Calculated properties

crystal & system & functional & remark & result \\
\hline
Ni-segregated Mo(110)/TiN(001) coincidence interface & one solute atom per 0.84 nm², with TiN strained -1.9% and -4.1% to fit a 12:10 surface-cell match at 26.2° rotation & DFT-r2SCAN & not checked against measurements; an idealized interface, with no sites tried inside the TiN; the fracture surfaces are metastable & free-surface segregation energy from a substitutional site in bulk Mo (negative if bound) (solute on the TiN fracture surface) 1.40 eV \\
Ni at the coincidence interface of Mo(110) with Ru(0001) & one solute atom per 1.05 nm², matched at 15:16 surface cells, rotated by 24.7°, Ru strained by 3% and 0.9% & DFT-r2SCAN & not checked against measurements; an idealized interface, with no sites tried inside the Ru & free-surface segregation energy from a substitutional site in bulk Mo (negative if bound) (solute on the Ru fracture surface) -0.25 eV \\